Computed values

* gaseous SeBr4⁻, doublet, anion of: selenium tetrabromide: ωB97X-D3(BJ) shortest centre–ligand Se–Br bond distance 2.474 angstrom, maximum Se–Br distance (central atom to ligand) 2.502 angstrom, smallest ∠(Br–Se–Br) 89 deg, max. bond angle Br-Se-Br 167 deg